First-principles data

We ran r2SCAN+rVV10 on amorphous HfO₂ after Br-for-OH substitution at 0.8 nm⁻², from an initial OH coverage of 6.7 nm⁻² (in-plane supercell area: 1.20 nm2) (remark: from a provisional projection; one patch of a glass that a learned potential made) and found that its mean Br-Hf ICOHP for added Br bonded to 1 Hf is -3.69 eV and its mean Br-Hf bond order (ICOBI) for added Br bonded to 1 Hf is 0.64. We ran PBE0-D3(BJ)//ωB97X-D3(BJ) on the electron-impact fragmentation of CH₂ClBr gas into the cation CH₂Br⁺ and the atomic anion Cl⁻ (remark: not checked against measurements) and found that its 0 K thermochemical limit for the reaction is 8.53 eV. We ran PBEsol ΔSCF on HSE06 geometries on an O atom (bonded to 2 Al at 1.70 to 1.73 Å with an angle of 151°; 1.2 Å into the amorphous Al2O3 from the SiO2/Al2O3 interface nearest the channel's upper face) in a stack of (001) silicon with Al₂O₃ over an interlayer of SiO₂ (remark: atoms' shifts narrowly missed their lab check; one small model of the interface; a final state kept from drawing electrons into an empty level; includes this model's interface dipole) and found that its ΔEB(O 1s) relative to the average inside the amorphous SiO₂ on the upper channel face is -0.86 eV, its initial-state contribution to the O 1s core-level shift relative to the mean line position inside the amorphous SiO₂ on the upper face of the channel is -0.43 eV and its final-state contribution to the O 1s core-level shift relative to the mean line inside the amorphous SiO₂ on the upper face of the channel is -0.43 eV. We ran LC-ωPBE-D3(BJ)/SMD//B3LYP-D4 with no outer waters and a literature proton hydration energy on the aqueous half-reaction [Ce(C4H4O6)(H2O)6]²⁺ + e⁻ ⇌ [Ce(C4H4O6)(H2O)6]⁺ (ligand, in any protonation state: L-tartrate) (remark: the same calculation in ωB97M-V/SMD missed its lab check; the method's mean absolute error on like measurements is 0.44 V) and found that its E⁰ vs. standard hydrogen electrode is 2.32 V. We ran rev-vdW-DF2//r2SCAN+rVV10 on SiCl₂ adsorbate on the (101) surface of α-cristobalite SiO₂ with a single silanol coverage of 4.9 per nm² (adsorbed as the whole molecule, 0.61 per square nanometre) (remark: the same calculation in r2SCAN+rVV10 missed its lab check; at best metastable, as a reacted form is lower in r2SCAN+rVV10) and found that its adsorbate binding energy Eb (more negative = stronger binding) is -0.75 eV. We ran r2SCAN meta-GGA on an In atom (bonded to 6 O; 3.54 Å from the defect) at interstitial H (charge +1; as a hydroxyl; nearest metals In at 2.4 Å, In at 2.8 Å, In at 2.8 Å, In at 2.9 Å and Ga at 3.0 Å) in amorphous In-Ga-Zn oxide (In:Ga:Zn = 4:1:1) (remark: such values missed their lab check, which had only other elements; a learned potential made the glass) and found that its ¹¹⁵In quadrupolar coupling constant C_Q is 226 MHz and its ηQ is 0.88. We ran r2SCAN+rVV10 on a threefold-coordinated Si atom with one dangling bond and three O neighbours, near the interface between SiO₂ and Si₀.₇₅Ge₀.₂₅(001) strained to the Si lattice (3.6 Å into the amorphous SiO2 from interface 2, total charge 0, reaction: Si• + HF → Si-F + H) (remark: one path at one site in one model; the released atom ends up bonded, not free; not checked against measurements) and found that its Ea (forward) is 1.01 eV. When the reaction Ir(acac)3* → Ir(CH3C(O)CC(CH3)O)(acac)2* + H* on Ir(111) precovered with 1.9 acac per nm² (1.61 nm² cell, acac: acetylacetonate) is calculated with RPBE//rev-vdW-DF2 (remark: the barrier may be too high, as the path starts above the reactants' lowest state; the reactant is unbound in this method, so this means little), the reaction barrier measured from the adsorbed reactant is 4.11 eV. When B on Al's site in wurtzite AlN [P63mc] (net spin 1 μB at charge +1 and 0 μB at charge 0) is calculated with r2SCAN meta-GGA (remark: from an extrapolated curve; such values missed their lab check), the lattice relaxation energy in charge state +1, starting from the relaxed structure of charge state 0 is 1.45 eV and the dimensionless Huang–Rhys coupling constant S for the defect relaxing in charge state +1 from its charge 0 geometry is 28. When one H2 molecule in amorphous Si2N2O (at one cell's lowest site, centred 2.46 Å from the nearest atom of the undisturbed glass, closest contact H to O 2.21 Å) is calculated with rev-vdW-DF2 on r2SCAN+rVV10 geometries (remark: not checked against measurements; a learned potential made the glass), the insertion energy (from the gas phase, negative when bound) is 0.08 eV. When an ordered monolayer of the alkene C4H8 (Si-H* + R-CH=CH2 → Si-CH2CH2R*, R = ethyl) on H-terminated Si(100)-(2×1) (one H per dimer atom) (packing density 3.38 molecules/nm², 2 per supercell) is calculated with r2SCAN+rVV10 on rev-vdW-DF2 geometries (remark: this kind of calculation missed its lab check; such changes were mostly too negative), the coating-induced vacuum level shift without band bending is -0.68 eV. We ran DFT (PBEsol) on Mn at the Σ5 (001) twist grain boundary in fcc Cu (one solute atom per 0.64 nm²) (remark: only its sign in r2SCAN was checked against measurements) and found that its Rice-Wang change in work of separation per solute atom, solute at its most stable site on either fracture surface (negative if embrittling) is 0.23 eV. When Cl on As's site in zinc-blende InAs [F-43m] is calculated with r2SCAN+rVV10 with HSE06 band edges (remark: this method missed its lab check), the highest stable charge state is 2 e and the lowest charge state that is stable is 0.00 e. We ran HSE06 on r2SCAN geometries on an O atom (bonded to 2 In and 2 Zn; 2.74 Å from the defect) at interstitial H (charge +1; as a hydroxyl; nearest metals In at 2.3 Å, Zn at 2.5 Å, In at 2.6 Å, In at 2.6 Å and In at 2.9 Å) in In-Zn-O in the amorphous phase (In:Zn at. ratio 1:1) (remark: such values missed their lab check; a learned potential made the glass) and found that its electric quadrupole coupling constant C_Q of the O-17 nucleus is -1.11 MHz. When the reaction SiH2F2* → SiHF2* + H* on Mo(111) is calculated with RPBE//rev-vdW-DF2 (remark: not checked against measurements), the ΔE of reaction with adsorbates at infinite separation is -1.03 eV. We ran r2SCAN meta-GGA on a substitutional lead impurity at the titanium site in anatase titanium dioxide [I4₁/amd] (remark: this charge state isn't settled) and found that its nearest-neighbour Pb–O distance, charge state +4 is 2.04 Å, its displacement of Pb from the lattice site in charge state +4 is 0.17 Å, its nearest-neighbour Pb–O distance, charge state +3 is 2.06 Å, its displacement of Pb from the lattice site in charge state +3 is 0.04 Å, its nearest-neighbour Pb–O distance, charge state +1 is 2.07 Å and its displacement of Pb from the lattice site in charge state +1 is 0.03 Å. We ran r2SCAN meta-GGA on the ruthenium interstitial in hexagonal MoC (molybdenum monocarbide) [P6̄m2] and found that its Ru Bader charge is -0.29 e, its magnetic moment on the Ru atom is 0.0 Bohr magnetons, its relaxation volume is 18.3 Å³, its minimum Ru-C distance is 2.17 Å and its minimum Ru-Mo distance is 2.32 Å. When a free-standing 0.76 nm thick (100) film of cubic Rh (rhodium) [Fm3̄m] (4-atomic-layer slab, ordered Cl adsorption on the top side at a coverage of 6.9 × 10¹⁴ atoms/cm², conduction along [001] at 300 K) is calculated with RPBE on rescaled r2SCAN geometries (remark: not checked against measurements; for the clean film: functionals differ widely on its moments), the ballistic conductance relative to the clean film along the same crystal direction is 0.716. When the fourth intermediate in the aqueous cleavage of the Si-N bond of Si(NH2)3-N(SiH3)2 (a cluster model of silicon nitride) by water (helped by NH4⁺) (3 further explicit waters, etchant at 1 mol/L, associative path; at this point: adduct) is calculated with B3LYP-D4/C-PCM, the silicon–nitrogen separation along the bond to the leaving group is 1.816 Å. When P-doped Ge (Fd-3m, 3.4×10²⁰ cm⁻³, 0.781 at.% substitutional P) (periodic arrangement of neutral dopant atoms, undoped bulk r2SCAN cell dimensions, without spin-orbit coupling, E_CBM evaluated at L) is calculated with HSE06 on r2SCAN geometries (remark: this method missed its lab check; the sampled k-points may miss some valleys), the blue shift of the absorption edge of the undoped host at the same electron concentration in jellium is 0.345 eV, the optical effective mass m*_opt of the dopant-free host with as many extra electrons and a uniform neutralizing background is 0.145 mₑ and the unscreened Drude plasma energy with the dopants replaced by jellium at the same free-electron density is 1.80 eV. We ran LAK + Boltzmann transport with a constant relaxation time on LaB2C2 [P4/mbm] (r2SCAN structure) (remark: the same calculation in r2SCAN missed its lab check on Hall coefficients for a constant mean free path) and found that its normal Hall coefficient at 295 K (low field along a, negative for n-type conduction) is -2.65 ×10⁻¹⁰ m³/C, its ordinary weak-field Hall coefficient at 295 K with the field along the c axis (negative for electron-like carriers) is -3.39 ×10⁻¹⁰ m³/C and its low-field ordinary Hall constant at 295 K, averaged over field directions (positive if hole-like) is -2.89 ×10⁻¹⁰ m³/C. When interstitial H near the interface of amorphous Al2O3 on β-Ga2O3(-201) (1.2 Å into the amorphous Al2O3 from interface 2, bonded to 1 O at charge +1, bonded to 1 Ga at charge -1) is calculated with HSE06 hybrid DFT (remark: one site in one model), the total spin magnetic moment (q = 0) is 1 Bohr magnetons, the IAO charge of the H atom, charge state 0 is 0.09 e and the largest atomic Hirshfeld spin population, on H, charge state 0 is 0.44 Bohr magnetons. We ran r2SCAN meta-GGA on V_O–H complex near the a-SiO₂/a-InGaZnO₄ interface, model 2 (5.7 angstroms inside the SiO₂ (amorphous) from interface 1) (remark: one site in one model; shallow levels aren't counted; the passivant doesn't stay bonded at the defect; its depth differs with its charge) and found that its stable defect charge at EF − EV = 0, with EV that of a-InGaZnO₄ is 3 e and its q(EF = E_CBM), a-InGaZnO₄ is 1 e. When the molecular N₂ interstitial defect in a-Ga₂O₃ (at a void-edge site hosting molecular N₂ at q = 0, neither N coordinated to a metal, EF = EC, N₂ gas reference) is calculated with r2SCAN meta-GGA (remark: a learned potential made the glass; not checked against measurements; without dispersion; one site in one model), the charged-state formation energy (q = 0) is 1.33 eV. When Me2O adsorbed on hydroxylated α-Al2O3(0001), with 15.3 bridging OH per nm² (adsorbed as the whole molecule, 0.73 per square nanometre) is calculated with r2SCAN+rVV10, the net Bader charge of the adsorbate is 0.01 e and the adsorption-induced vacuum level shift is -0.33 eV. We ran CCSD(T)//ωB97X-D3(BJ) on the gas-phase dissociative electron attachment e⁻ + 4-NCC6H4NH2 → C7H4N⁻ (SMILES N#Cc1cc[c]cc1) + NH2 (parent molecule: 4-aminobenzonitrile) (remark: not checked against measurements) and found that its 0 K thermochemical limit for the reaction is 2.69 eV. When thermal ALD of Ru on Ru(0001) from Ru(PhEt)(chd), then O2, then H2 (doses: 10 Pa for 2 s then 100 Pa for 10 s then 100 Pa for 10 s, with 5 s purges, PhEt: ethylbenzene, chd: 1,3-cyclohexadiene) is calculated with a mean-field microkinetic model on RPBE//rev-vdW-DF2 (worse than guessing on published processes) (remark: this model missed its lab check; the model has no sink for the precursor's carbon, so any that stays limits growth; no growth of Ru, with solid RuO2 favoured; that may be false, as this functional puts deposition too far uphill), the net growth per cycle (GPC) of Ru at 100 °C is 0.00 atoms/nm². When SiF₂I* dissociation to SiF₂* + I* on Si-terminated RhSi(011), a MnP-type structure indexed with b < a < c is calculated with harmonic transition-state theory on optB88-vdW//rev-vdW-DF2 (remark: the same calculation in rev-vdW-DF2 missed its lab check on barriers; the saddle has no imaginary mode on a rigid slab), the log10 of the rate constant of the forward reaction in s⁻¹ at 200 °C is 12.1, the log10 of the rate constant of the forward reaction in s⁻¹ at 300 °C is 12.1, the log10 of the rate constant of the forward reaction in s⁻¹ at 400 °C is 12.2 and the base-10 logarithm of the per-site reverse rate constant in s⁻¹ at 300 °C and unit coverages is 8.5. We ran scalar-relativistic r2SCAN on an isolated pair of neutral B and I atoms (lowest electronic state found) (remark: the basis may hold a barely bound electron too tightly) and found that its highest occupied molecular orbital (HOMO) energy at r = 0.15 Å is -0.84 eV. When a Zn atom (bonded to 4 O at 1.96 to 2.07 Å) in amorphous InGaZnO4 (cooled at 270 K/ps) (defect-free, quenched sample 5) is calculated with HSE06 on r2SCAN geometries (remark: such values missed their lab check; a learned potential made the glass; the sign means little, as η is near 1), the zinc-67 quadrupolar coupling C_Q is 14.9 MHz. We ran rev-vdW-DF2 on the reaction Nb(CH3)Cl* → Nb(CH3)* + Cl* on Si-terminated NbSi2(10-12) and found that its Nb-Cl bond length in the transition state (breaking bond) is 3.46 Å, its imaginary frequency of the transition state (magnitude, rigid slab) is 81 cm⁻¹, its net Bader charge of the adsorbate at the transition state is 0.09 e and its zero-point vibrational energy correction to the forward reaction barrier is -0.06 eV. We ran DD-RSH-CAM on a substitutional nickel impurity at the germanium site in tetragonal GeSi₃ [P4̄m2] (ordered alloy) (remark: less sure for a partly filled d or f shell; this method missed its lab check) and found that its (-/0) charge transition level above the VBM is 0.41 eV and its (-/0) charge transition level below the CBM is 0.49 eV.